crystal  functional  remark  net spin moment [μB/atom]
double perovskite Ba2YOsO6  OFR2  not the ground state  0.3